DFT results

## Mg2Be4S3Se3 in #156
PET-MAD-S 1.6 (machine-learned potential) results
elastic constant C44: 26.98 GPa
Voigt-Reuss-Hill Poisson ratio ν_VRH: 0.275
longitudinal wave velocity of the polycrystalline aggregate: 6.142 km s⁻¹
polycrystalline shear wave velocity: 3.420 km s⁻¹
Debye temperature from elastic constants: 428.5 K

## YMn2Ga2C in #123, -3% uniaxial strain along [100]
HSE06 results
frequency of the lowest Γ-point optical mode (negative values denote imaginary frequencies): 136.7 cm⁻¹

## ordered YIn0.5Ga0.5 in #38
r2SCAN results
intrinsic resistivity at 300 K: 50 uOhm cm

## Sr3CaN4H2 in #1
PBEsol results
longitudinal wave velocity of the polycrystalline aggregate: 4.542 km s⁻¹
polycrystalline shear wave velocity: 2.508 km s⁻¹
Debye temperature from elastic constants: 326.0 K